crystal	space group	functional	result
Sr2Ag6Zn	P-3m1	r2SCAN	mean Bader basin volume V_Bader of Sr 19.2 Å³; mean Bader basin volume V_Bader of Ag 23.5 Å³; mean Bader basin volume V_Bader of Zn 19.0 Å³
Fr2SiCl6	Fm-3m	r²SCAN+rVV10	mean Bader basin volume V_Bader of Fr 39.4 Å³; mean Bader basin volume V_Bader of Si 4.4 Å³; mean Bader basin volume V_Bader of Cl 30.4 Å³
Au2SiSb	R-3m	r2SCAN	mean Bader basin volume V_Bader of Au 22.5 Å³; mean Bader basin volume V_Bader of Si 13.2 Å³; mean Bader basin volume V_Bader of Sb 22.4 Å³
Ba(AsF6)F	P-1	r2SCAN	mean Bader basin volume V_Bader of Ba 24.2 Å³; mean Bader basin volume V_Bader of As 5.0 Å³; mean Bader basin volume V_Bader of F 13.9 Å³
NaBiWO4(SeO4)	I-4	r2SCAN	mean Bader basin volume V_Bader of Na 8.4 Å³; mean Bader basin volume V_Bader of Bi 16.6 Å³; mean Bader basin volume V_Bader of W 10.2 Å³; mean Bader basin volume V_Bader of Se 7.4 Å³; mean Bader basin volume V_Bader of O 14.2 Å³
kappa-Hf9W4Co	-	r2SCAN	mean Bader basin volume V_Bader of Hf 17.7 Å³; mean Bader basin volume V_Bader of W 23.3 Å³; mean Bader basin volume V_Bader of Co 21.8 Å³
Sc6NiRh	I4/mmm	r2SCAN	mean Bader basin volume V_Bader of Sc 18.3 Å³; mean Bader basin volume V_Bader of Ni 25.2 Å³; mean Bader basin volume V_Bader of Rh 30.4 Å³
Sc4Ti2Ge3N3	C2/c	r2SCAN	mean Bader basin volume V_Bader of Sc 10.2 Å³; mean Bader basin volume V_Bader of Ti 9.7 Å³; mean Bader basin volume V_Bader of Ge 24.1 Å³; mean Bader basin volume V_Bader of N 13.5 Å³
zircon-type holmium phosphate	-	r2SCAN	mean Bader basin volume V_Bader of Ho 12.2 Å³; mean Bader basin volume V_Bader of P 2.7 Å³; mean Bader basin volume V_Bader of O 13.9 Å³
AgV4Te8	F-43m	r²SCAN+rVV10	mean Bader basin volume V_Bader of Ag 23.3 Å³; mean Bader basin volume V_Bader of V 11.8 Å³; mean Bader basin volume V_Bader of Te 33.5 Å³
Pd2Se3	R-3c	r2SCAN	mean Bader basin volume V_Bader of Pd 16.4 Å³; mean Bader basin volume V_Bader of Se 23.1 Å³
HfNiC	P-62m	r2SCAN	mean Bader basin volume V_Bader of Hf 11.3 Å³; mean Bader basin volume V_Bader of Ni 10.9 Å³; mean Bader basin volume V_Bader of C 11.2 Å³